Computed values

## Fe$_{15}$Pt in Pm$\bar{3}$m, no. 221, double counting: fixed, kelvin: 600
r2SCAN+DMFT at 600 K with a fixed double counting results
spectral weight on magnetic ions normalised to the total at the poorer edge of the DMFT energy gap, assigned 0 if there is no gap or a broad band sets it: 0.00 %

## 1T-VS$_{2}$
r2SCAN+DMFT at 600 K with a fixed double counting results
spectral weight on magnetic ions normalised to the total at the poorer edge of the DMFT energy gap, assigned 0 if there is no gap or a broad band sets it: 0.00 %

## FeRh2Cd in Fm-3m, double counting: fixed, bands: pbesol, kelvin: 600
PBEsol+DMFT at 600 K with a fixed double counting results
spectral weight on magnetic ions normalised to the total at the poorer edge of the DMFT energy gap, assigned 0 if there is no gap or a broad band sets it: 0.00 %
DMFT lasting moment m averaged over the Fe sites: 3.01 Bohr magnetons

## Mn$_{2}$CoGe in I$\bar{4}$m2, no. 119
PBEsol+DMFT at 600 K with a fixed double counting results
spectral weight on magnetic ions normalised to the total at the poorer edge of the DMFT energy gap, assigned 0 if there is no gap or a broad band sets it: 0.00 %
DMFT lasting moment m averaged over the Mn sites: 2.55 Bohr magnetons